GGA-PBEsol predicts that Ni9GaGe2 (space group I4/mmm) (I4/mmm order with 67% unlike pairs) has an enthalpy of formation of -0.34 eV/atom.
MACE-MPA-0 (machine-learned potential) predicts that Mg4P3Rb (space group No. 166) has an enthalpy of formation of -0.64 eV/atom.
PET-MAD-S 1.6 (machine-learned potential) gives Al3Bi2In4P5 (space group No. 160) an enthalpy of formation of -0.15 eV/atom.
GGA-PBEsol gives HgSnTe4Zn2 (space group No. 12) an enthalpy of formation of -0.19 eV/atom.
HSE gives Y2TeS (space group P63/mmc) an enthalpy of formation of -1.93 eV/atom.
GGA-PBEsol predicts that Co3Mn5V3Zn (space group No. 156) has an enthalpy of formation of -0.10 eV/atom.
GGA-PBEsol predicts that Al2HgNi3 (space group No. 123) has an enthalpy of formation of -0.42 eV/atom.
SevenNet-l3i5 (machine-learned potential) predicts that Au3In2 (space group No. 70) has an enthalpy of formation of -0.13 eV/atom.
GGA-PBEsol predicts that NaRhS2 (space group No. 166) has an enthalpy of formation of -0.81 eV/atom.
r2SCAN+D3(BJ) predicts that ordered TaReS2.5Te1.5 (space group No. 156) has an enthalpy of formation of -0.61 eV/atom.
r²SCAN predicts that AuCr3 (space group No. 65) (remark: not the ground state; doubtful) has an enthalpy of formation of 0.53 eV/atom.
r2SCAN+rVV10 gives C18H19I2FeN6O3S2 (space group No. 9) (remark: doubtful: the run may have ended in a false, metastable or unconverged electronic or spin state) an enthalpy of formation of -0.17 eV/atom.
MACE-MPA-0 (machine-learned potential) predicts that Mn4NiPd4 (space group No. 139) has an enthalpy of formation of -0.09 eV/atom.
HSE predicts that D022 Pd3V (space group No. 139) (remark: doubtful: it includes the strain energy of another functional's geometry) has an enthalpy of formation of -0.38 eV/atom.
vdW-DF-cx gives SnGe12Si3 (space group Pm) (remark: doubtful: it includes the strain energy of another functional's geometry) an enthalpy of formation of 0.04 eV/atom.
SevenNet-0 (machine-learned potential) gives AlBCu2S4 (space group No. 39) an enthalpy of formation of -0.54 eV/atom.